Compound, Space group, Theory, Nearest-neighbour Nb–Te distance [Å], Nearest-neighbour Sn–Nb distance [Å]
Nb₂SnTe₄, P2₁/c, r2SCAN+rVV10, 2.82, 2.90